crystal  case  theory  remark  vacancy-hop activation energy relative to Zr self-diffusion (migration barrier difference minus binding energy) [eV]
substitutional iridium on an zirconium site in a-Zr₄₁Si₁₁N₄₈  mean across local environments, one per site  RPBE on r2SCAN geometries  not checked against measurements; a learned potential made the glass; some hops don't start from their lowest state; other atoms move most in some hops; some hops differ from the host atom's; only 2 sites gave a value; sites were chosen for an easy hop of the host's atom  -1.43